{"compound": "gallium nitride GaN", "system": "Mn substituting for Ga, charge -1, spin 5/2, about C3v symmetry, nucleus: Mn with 4 N at 2.07 to 2.08 Å, part of the defect and with the most spin", "method": "PBEsol on HSE06 geometries", "remark": "transition-metal guests' couplings missed their lab check; the orbital term is left out, and may be large", "⁵⁵Mn Fermi contact parameter [MHz]": -86.0, "axial hyperfine constant b(⁵⁵Mn) (A∥ = A_iso + 2b) [MHz]": 0.33}
{"compound": "InGaZnO4", "space_group": "P2/m", "system": "Mn on Ga's site, Ga and Zn ordered in rows, charge 0, spin 2, about Cs symmetry, nucleus: Mn with 5 O at 1.90 to 1.97 Å, part of the defect and with the most spin", "method": "r2SCAN on HSE06 geometries", "remark": "transition-metal guests' couplings missed their lab check; the orbital term is left out, and may be large", "⁵⁵Mn Fermi contact parameter [MHz]": -109, "axial hyperfine constant b(⁵⁵Mn) (A∥ = A_iso + 2b) [MHz]": -31.6}
{"compound": "Si", "system": "substitutional Mn, charge +1, spin 1, about Td symmetry, nucleus: Mn with 4 Si at 2.48 to 2.49 Å, part of the defect and with the most spin", "method": "DD-PBE0 on HSE06 geometries", "remark": "transition-metal guests' couplings missed their lab check; may be spin-contaminated; the orbital term is left out, and may be large", "⁵⁵Mn Fermi contact parameter [MHz]": -39.3, "axial hyperfine constant b(⁵⁵Mn) (A∥ = A_iso + 2b) [MHz]": 0.00}